CdSnO2 (P4mm) (at 3 GPa) was studied in PBE+D3(BJ) (remark: doubtful), where its calculated energy gap equals 0.36 eV.
Within HSE06 hybrid DFT, tetragonal AlLaO$_{6}$PbTi (P4$_{2}$/mmc, #131) ((001) biaxial strain, ε$_{∥}$ = -3%, ε$_{⊥}$ = 0) is found to have a calculated energy gap of 3.24 eV.
rhombohedral AlGaInO$_{6}$Sc (R3, #146) (under uniaxial strain of +0.75% in the [0001] direction) was studied in HSE06 hybrid DFT, where its calculated energy gap equals 5.05 eV.
Within PBE+SOC, L10 AuCu (P4/mmm, #123) ((001) biaxial strain, ε$_{∥}$ = +1%, ε$_{⊥}$ = 0) is found to have a calculated energy gap of 0.00 eV.
Within DFT (PBE), orthorhombic N$_{2}$O$_{3}$Zr$_{3}$ (Cmc2$_{1}$, #36) (+1.5% isotropic strain within the (001) plane) is found to have a calculated energy gap of 2.78 eV.
monoclinic NiSi$_{4}$Ta$_{3}$ (Pm, #6) was studied in DFT (PBE), where its calculated energy gap equals 0.00 eV.
Within DFT-LDA, monoclinic SnTaTe$_{4}$ (P2/m, #10) is found to have a calculated energy gap of 0.00 eV.
Within r2SCAN meta-GGA, a two-dimensional (2D) nanosheet of Ge$_{3}$O$_{9}$Sb$_{2}$ (uniaxially strained in-plane by +1.5%, normal to a shortest lattice vector) is found to have a calculated energy gap of 4.67 eV.
CaBaSn2O6 (P4/mmm) was studied in MS2, where its calculated energy gap equals 1.69 eV.
orthorhombic CN$_{4}$Nb$_{4}$Ta (Amm2, #38) was studied in DFT (PBE), where its calculated energy gap equals 0.00 eV.
rhombohedral PtS$_{8}$Zr$_{3}$ (R$\bar{3}$m, #166) (-3% isotropic strain within the (11$\bar{2}$0) plane) was studied in r2SCAN meta-GGA, where its calculated energy gap equals 0.46 eV.
Within PBE+D3(BJ), trigonal S$_{9}$SeZr$_{5}$ (P3m1, #156) (in the unit cell of Sn$_{5}$S$_{9}$Se) is found to have a calculated energy gap of 0.46 eV.